- ThSc4 [Cmmm]: the Boltzmann equation for a metal (on r2SCAN's electron-phonon coupling, with PBEsol's spin-orbit correction) r2SCAN electron mean free path at room temperature, including any spin-orbit correction 1.8 nm, r2SCAN electron-phonon resistivity at room temperature, SOC-corrected where applicable 102.63 micro-ohm cm, r2SCAN resistivity of a square wire of width 8 nm at room temperature, including any spin-orbit correction 77.3 micro-ohm cm, τ_Drude (300 K, r2SCAN, SOC-corrected where applicable) 5.7 fs, resistivity along the most resistive direction divided by that along the least resistive (r²SCAN, any spin-orbit correction included) 2.75, phonon-limited resistivity at room temperature along the most conductive direction (r2SCAN, with any spin-orbit correction) 69.12 micro-ohm cm
- Nb4AlC3 [P63/mmc]: phonons alone in r2SCAN, at 300 K r2SCAN electron mean free path at room temperature, including any spin-orbit correction 5.6 nm, phonon-limited electrical resistivity at room temperature 42.60 micro-ohm cm [observed: resistivity 44 μΩ cm (273 K)]
- BaPdSi2 [Pmmn, #59]: phonons alone in r2SCAN, at 300 K r2SCAN electron mean free path at room temperature, including any spin-orbit correction 7.9 nm, phonon-limited electrical resistivity at room temperature 27.37 micro-ohm cm
- ZrTa3C4 [I4/mmm]: the Boltzmann equation for a metal (on r2SCAN's electron-phonon coupling, with PBEsol's spin-orbit correction) r2SCAN electron mean free path at room temperature, including any spin-orbit correction 4.1 nm, phonon-limited electrical resistivity at room temperature 22.73 micro-ohm cm, r2SCAN resistivity of a square wire of width 8 nm at room temperature, including any spin-orbit correction 27.4 micro-ohm cm, τ_Drude (300 K, r2SCAN, SOC-corrected where applicable) 4.4 fs, resistivity along the most resistive direction divided by that along the least resistive (r²SCAN, any spin-orbit correction included) 1.11, phonon-limited resistivity at room temperature along the most conductive direction (r2SCAN, with any spin-orbit correction) 21.95 micro-ohm cm
- LaRh2Si2 [I4/mmm, #139]: phonons alone in r2SCAN, at 300 K r2SCAN electron mean free path at room temperature, including any spin-orbit correction 8.1 nm, phonon-limited electrical resistivity at room temperature 23.98 micro-ohm cm
- Ba2Pt [R-3m, #166]: the Boltzmann equation for a metal (on r2SCAN's electron-phonon coupling, with PBEsol's spin-orbit correction) r2SCAN electron mean free path at room temperature, including any spin-orbit correction 16.5 nm, r2SCAN electron-phonon resistivity at room temperature, SOC-corrected where applicable 26.13 micro-ohm cm, r2SCAN resistivity of a square wire of width 8 nm at room temperature, including any spin-orbit correction 63.0 micro-ohm cm, τ_Drude (300 K, r2SCAN, SOC-corrected where applicable) 31.6 fs, ratio of the resistivity along the least conductive direction to that along the most conductive 1.23, e-ph-limited resistivity at room temperature, minimised over current direction 24.48 micro-ohm cm
- Ca2RuGe2 [C2/m]: phonons alone in r2SCAN, at 300 K r2SCAN electron mean free path at room temperature, including any spin-orbit correction 4.3 nm, phonon-limited electrical resistivity at room temperature 62.39 micro-ohm cm
- NbCuGa [Amm2, #38]: phonons alone in r2SCAN, at 300 K r2SCAN electron mean free path at room temperature, including any spin-orbit correction 7.8 nm, r2SCAN electron-phonon resistivity at room temperature, SOC-corrected where applicable 33.40 micro-ohm cm